an isolated pair of neutral As and Lu atoms (lowest electronic state found, spin-unrestricted) was studied in scalar-relativistic r2SCAN, where its ⟨S²⟩ at 0.35 Å equals 2.01, its ⟨S²⟩ at 0.4 Å equals 0.00, its ⟨S²⟩ at 0.45 Å equals 0.00, its ⟨S²⟩ at 0.5 Å equals 0.00, its ⟨S²⟩ at 0.6 Å equals 2.00 and its ⟨S²⟩ at 0.7 Å equals 2.01.